ZrMnIrSn (F4̄3m), on the lattice of TiMnIrSn by MACE-MPA-0 (machine-learned potential) → compression modulus 256 GPa
BaFeIrO₆ (P312), at 1.5 GPa by CHGNet 0.3.0 (machine-learned potential) → compression modulus 67 GPa
HgCd2SSe2 (Cm) by PBEsol → compression modulus 55 GPa
Cu₃Ni₃Cd₂ (Pmmm), on the lattice of Pt3Ni3Cd2 by MACE-MPA-0 (machine-learned potential) → compression modulus 71 GPa
FeCoNi₄Zn₂C₂ (I4/mmm) by r2SCAN → compression modulus 226 GPa
CoPtCu6 (P-6m2), on the lattice of CoPtNi6 by PET-OMat-S (machine-learned potential) → compression modulus 220 GPa
TaIr2 (Fd-3m), on the lattice of TaCo2 by PBEsol → compression modulus 886 GPa
CaPt₃B (P4mm) by r2SCAN → compression modulus 171 GPa
Zr3V2C3N2 (I4/mmm) by PBEsol → compression modulus 261 GPa
Cu₃In₂Sn₃ (R3̄m) by HSE06 (remark: doubtful: it relaxed to a cell whose proportions differ from the given one's by over 8%) → compression modulus 62 GPa
Hf10Ga6N (P-31m) by PET-MAD-S 1.6 (machine-learned potential) → compression modulus 113 GPa
Pt₂Ag (I4/mmm) by PBEsol → compression modulus 217 GPa
MnGaAl3 (Imma) by PET-OMat-S (machine-learned potential) → compression modulus 87 GPa
CoPd₄NiSn₂ (Amm2) by MACE-MPA-0 (machine-learned potential) → compression modulus 139 GPa
V₂CrMn (P4/mmm) by HISS → compression modulus 270 GPa
Cd₇S₂Se₂Te₃ (R3m) by PET-OMat-S+D3(BJ) (machine-learned potential) → compression modulus 46 GPa
Ga₄Al₂As₃Bi₃ (P3m1), on the lattice of Ga4Al2As3Sb3 by r2SCAN → compression modulus 68 GPa
LiTlO (Pmmn) by MACE-MPA-0 (machine-learned potential) (remark: doubtful: it relaxed to a cell whose proportions differ from the given one's by over 8%) → compression modulus 30 GPa
MgIn₂SnO₆ (P6̄m2) by MACE-MPA-0 (machine-learned potential) → compression modulus 138 GPa
Y2LuZn6Al6 (Fmmm) by r2SCAN → compression modulus 90 GPa
Zn₄InGaO₇ (P6₃/mmc) by MACE-MPA-0+D3(BJ) (machine-learned potential) → compression modulus 144 GPa
WCuAl (Imma) by r2SCAN → compression modulus 219 GPa
Pt₂Zr₂O (P4/mmm) by SevenNet-0 (machine-learned potential) → compression modulus 286 GPa
BaAgTeF (P4/nmm), on the lattice of EuAgTeF by PBEsol → compression modulus 88 GPa
Li2YScTe4 (Imma) by SevenNet-l3i5 (machine-learned potential) → compression modulus 36 GPa
SrNi3O4 (Pm-3n) by rigid-ion Morse (force field) → compression modulus 121 GPa
Ir₂Pt₂Ni₃Al₇ (P4/mmm) by MACE-MPA-0 (machine-learned potential) → compression modulus 203 GPa
RhZn₇ (Fm3̄m) by MACE-MPA-0 (machine-learned potential) → compression modulus 94 GPa
NiCuAl₂ (Cmme) by PET-OMat-S (machine-learned potential) → compression modulus 133 GPa
LiBaPb₃B₃N₆ (R3̄m) by PET-MAD-S 1.6 (machine-learned potential) → compression modulus 78 GPa
ScMnC₂ (P4/nmm) by PBEsol → compression modulus 204 GPa
Ca2Zn4S5Te (P3) by PET-OMAD-S (machine-learned potential) → compression modulus 53 GPa